DFT results

Compound & Space group & Functional & Average Born effective charge of Pb [e] & Refractive index for light polarised along the slowest principal axis \\
\hline
Pb$_{2}$Cu$_{2}$Te$_{3}$ & Pnma & derived from perturbation theory for the dielectric response (r2SCAN) & 4.87 & 4.44 \\